Calculated properties

amorphous HfO2 on amorphous In3GaZn2O8, O vacancy with added 2 H (charge +4; 0.3 Å into the amorphous In3GaZn2O8 from the interface; nearest its centre are O at 1.1 Å, Zn at 1.3 Å and H at 2.4 Å) in a stack; PBEsol on HSE06 geometries (remark: atoms' shifts narrowly missed their lab check; one small model of the interface; includes a wider rearrangement of the stack; the passivant doesn't stay bonded at the defect); initial-state Hf 4f binding energy shift due to the defect, for a single atom 3.2 Å from the defect centre: 0.86 eV; initial-state O 1s binding energy shift due to the defect, for a single atom 3.4 Å from the defect centre: 1.77 eV; initial-state Ga 2p binding energy shift due to the defect, for a single atom 3.7 Å from the defect centre: 0.80 eV; initial-state O 1s binding energy shift due to the defect, for a single atom 3.7 Å from the defect centre: 0.32 eV; initial-state O 1s binding energy shift due to the defect, for a single atom 3.8 Å from the defect centre: 0.83 eV; initial-state In 3d binding energy shift due to the defect, for a single atom 4.0 Å from the defect centre: 0.27 eV